Calculated properties

GGA-PBE predicts that the (010) surface of Ca4PAsI2 (space group C2/m) (4.4 Å film) has a nearest-neighbor distance averaged over all atoms of 2.837 Å, a film thickness measured between the outermost atomic centers of 2.677 Å and a shortest interatomic distance of 2.697 Å.
r²SCAN gives a substitutional Si dopant in a sheet of C (1 in 32) an a of 2.476 Å, a thickness d from the bottommost to the topmost atom of 1.239 Å, a mean dopant–neighbour distance over the 3 closest atoms of 1.750 Å and a relative change in area per atom of 1.626 %.
SCAN gives CrGe2Se2S (space group Immm) a D(E) averaged from about 0.4 eV below to about 0.4 eV above EF of 0.262 states/eV per atom, a near-EF spin polarization of 97.66 % and a maximum local spin moment of 3.819 μB.
GGA-PBEsol gives Na4Pd3AuPb4 (space group C222) a D(E) averaged from about 0.4 eV below to about 0.4 eV above EF of 0.362 states/eV per atom.
r²SCAN gives the (001) surface of MnP-type NiGe (8.6 Å film) a workfunction of 4.62 eV.
r²SCAN predicts that S-site Cl (next to 3 Cd and 1 Mn) in Cd2MnS3 (space group P3m1) (1 in 12) (remark: not the ground state; doubtful: it includes the strain energy of another functional's geometry) has a substitutional energy of 0.96 eV.
RPBE gives the (010) surface of ordered Ge0.25Si0.75 (space group P21/m) (3.9 Å film, hydrogen-capped) an ionization energy of 5.53 eV.
HSE06@PBE predicts that the (10-10) surface of wurtzite GaAs (space group P63mc) (13.8 Å film) has a calculated band gap Eg of 1.51 eV. Experimentally, bulk GaAs (phase not stated) has a band gap of 1.43 eV (near room temperature).
GGA-PBE predicts that the (0001) surface of dhcp Co (18.2 Å film) has a nearest-neighbor distance averaged over all atoms of 2.457 Å, a film thickness measured between the outermost atomic centers of 16.13 Å and a shortest interatomic distance of 2.431 Å.
PBE+D3(BJ) gives Sn2PtS2Se4 (space group Cm) a cell volume per atom of 22.8 Å³/atom.
GFN1-xTB (tight binding) predicts that a neutral Si antisite on the Sn site in ordered Si0.5Ge0.375Sn0.125 (space group P3m1) (32-atom cell) has a calculated HOMO-LUMO gap of 0.000 eV.
LDA predicts that the (110) surface of ordered Ta0.25Nb0.75 (space group Fm-3m) (6.9 Å film) has a D(E) averaged from about 0.2 eV below to about 0.2 eV above EF of 1.318 states/eV per atom.